silanol-terminated SiO2 (α-cristobalite, (101) face) with 4.9 single ≡Si–OH sites per nm², O atom (in C4H12NO3Si; bonded to 2 O) of the adsorbed product of the step O-SiMe2(NMe2)* + O3 → O-SiMe(NMe2)(CH2-OOOH)* (earlier: SiMe2(NMe2)2 binds at O-H and loses NMe2 as HNMe2), coverage 0.61 per nm² by r²SCAN ΔSCF on r²SCAN+rVV10 geometries (remark: its lab check passed, but had no case like this; the product may have lower forms; less sure, as electrons probably drifted into a level that the hole pulls down) -> O 1s core-electron binding energy (CEBE) from the adsorbate-free substrate's vacuum level on a scale anchored to one measured line 540.26 eV, O 1s relative binding energy (substrate line set to zero) 2.29 eV, final-state relaxation term in BE(O 1s) − BE(substrate O 1s) -0.64 eV